First-principles data

A surface Zr atom (bonded to 5 O, and to Cl of the adsorbate; 1.0 Å below the adsorbate-free surface's top heavy atom; one of 2 alike) beside the adsorbed product of the step SiCl3* → SiCl2* + Cl* (earlier: Si2Cl6 dissociates at its bond to SiCl3; SiCl3 = trichlorosilyl) on bare m-ZrO₂(-111) surface (adsorbed at an areal density of 0.75/nm²) was studied in r2SCAN+rVV10 (remark: the product may have lower forms), where its shortest bond length Zr-O equals 1.94 Å, its longest bond length Zr-O equals 2.18 Å and its bond length Zr-Cl (to the adsorbate) equals 2.99 Å.